First-principles data

transition-state theory on optB88-vdW//r2SCAN+rVV10 predicts that the reaction aniline → C6H6N* + H* (by C-H scission) on Cu(100) (clean surface) (1.01 nm² surface unit cell, gas-phase pressure of 10 Pa) (remark: r2SCAN+rVV10 missed its lab check on sticking probabilities; with estimated vibrations) has a log10(k/s⁻¹) from the adsorbed state at 250 °C of 1.3.